Crystal  Symmetry  Case  Theory  Remark  Result  expt.
WMo3S4Se4  No. 44  -  DFT-HSE06  -  computed widest gap near the Fermi level 1.474 eV; computed gap between filled and empty levels 1.474 eV  -
LiBrF4  No. 82  substitutional sulfur on the bromine site, doped with 25% sulfur  rMS-RPBEl  -  computed widest gap near the Fermi level 2.081 eV; computed gap between filled and empty levels 2.081 eV  -
AgNCO  No. 11  substitutional cobalt on the silver site, substituted fraction x = 1/8  r2SCAN+D3(BJ)  -  computed widest gap near the Fermi level 1.908 eV; computed gap between filled and empty levels 1.908 eV  -
Ba2V3O9  P21  Cl substituting for O (site 9 of 9), 1 in 18  DFT-r2SCAN  -  computed widest gap near the Fermi level 1.820 eV; computed gap between filled and empty levels 0.768 eV  -
In4Al3AsSb6  No. 1  -  M05-2X  -  computed widest gap near the Fermi level 2.829 eV; computed gap between filled and empty levels 2.829 eV  -
InGa6P3As4  No. 160  neutral antisite arsenic on the phosphorus sublattice (site 2 of 3), supercell size: 42 atoms  DFT (LDA)  -  computed widest gap near the Fermi level 0.312 eV; computed gap between filled and empty levels 0.312 eV  -
SrPdF6  No. 148  neutral hydrogen interstitial defect, supercell size: 32 atoms  PBE0  -  computed widest gap near the Fermi level 3.728 eV; computed gap between filled and empty levels 3.728 eV; net spin moment of the cell 1 μB; largest spin moment on one atom 0.664 μB  -
chalcopyrite cadmium tin phosphide  No. 122  substitutional selenium on the cadmium site, doped with 12.5% selenium  DFT-HSE06  -  computed widest gap near the Fermi level 0.959 eV; computed gap between filled and empty levels 0.959 eV  undoped CdSnP2 (chalcopyrite, I-42d): band gap = 1.17 eV
AgAlO2  P63/mmc  Sb substituting for Al, 1 in 8  DFT-r2SCAN  -  computed widest gap near the Fermi level 0.788 eV; computed gap between filled and empty levels 0.000 eV  undoped AgAlO2 (orthorhombic β, Pna21): band gap = 2.95 eV
Sc4In3N7  Immm  -  DFT-HSE06  -  computed widest gap near the Fermi level 2.591 eV; computed gap between filled and empty levels 2.591 eV  -
Zn8SSe7  P1  -  M06  -  computed widest gap near the Fermi level 3.126 eV; computed gap between filled and empty levels 3.126 eV  -
SnSi4C5  No. 156  substitutional gallium on the silicon site (site 1 of 4), substituted fraction x = 1/16  DFT-r2SCAN  -  computed widest gap near the Fermi level 1.537 eV; computed gap between filled and empty levels 0.000 eV  -
Cs2MoOCl5  No. 107  -  RS-DDH  -  computed widest gap near the Fermi level 4.181 eV; computed gap between filled and empty levels 4.181 eV; largest spin moment on one atom 0.510 μB  -
orthorhombic ytterbium trifluoride  -  -  AK13  doubtful; 4f levels left out  computed widest gap near the Fermi level 9.417 eV  -
scheelite-type BaWO4  I41/a  neutral O interstitial, 24-atom cell  HISS  -  computed widest gap near the Fermi level 6.500 eV; computed gap between filled and empty levels 6.500 eV  -
MgCdZn6O8  No. 156  neutral oxygen vacancy (site 3 of 4), supercell size: 32 atoms  DD-RSH-CAM  -  computed widest gap near the Fermi level 2.564 eV; computed gap between filled and empty levels 2.564 eV  -